Calculations on the (001) surface plane of Ca₂Pr₄Zn₃ intermetallic [I4/mmm] with r2SCAN yield a surface energy σ of 0.47 J/m2.

Calculations on 3R delafossite CuYO₂ with r2SCAN+rVV10 yield an incompressibility of 131 GPa.

With BSE on r2SCAN, we obtain for NOB₃F₁₀ [P1] a X-ray linear dichroism (XLD) at the oxygen K edge of 15.35 Mb and a BSE depth of the lowest-energy O K-edge XAS peak below the CBM of 8.5 eV.

Calculations on CaPt₂AuB (calcium platinum gold boride) [P4mm] with fully quasi-harmonic phonons in HSE06 (with r2SCAN's k-mesh correction) yield a full-QHA orientation-averaged linear expansion coefficient αL at 300 K with the HSE06 hybrid functional of 10.4 ppm/°C.

With strained cells' levels (r2SCAN, without spin-orbit coupling), we obtain for GaGe₂SbTe₆ [P3̄1c] a valence-band deformation potential of 1.6 eV.

With HSE06, we obtain for CsSnBi intermetallic [Imm2] a calculated bandgap of 1.09 eV.

Calculations on Ga₃La₂KGe₅As₄O₂ [P2/m] with r2SCAN yield an a-axis lattice thermal conductivity at 300 K (r2SCAN, phonon BTE) of 8.22 W/m·K, a κph(300 K) parallel to b from the Peierls–Boltzmann equation at the r²SCAN level of 8.85 W/m·K, a lattice thermal conductivity κL in the c direction at 300 K from the phonon BTE with the r2SCAN functional of 2.07 W/m·K, a thermal-conductivity-weighted median phonon mean free path at 300 K from r2SCAN BTE calculations of 35.5 nm, an isotopically pure average lattice thermal conductivity at 300 K (r2SCAN, BTE) of 6.52 W/m·K and a four-phonon scattering fraction for heat-carrying modes at 300 K from the Boltzmann transport equation with r2SCAN of 7.6 %.

With r2SCAN+rVV10, we obtain for As₂TeS₂ [C2] a density of 3.89 g/cm3 and an atomization energy per atom of 3.00 eV/atom.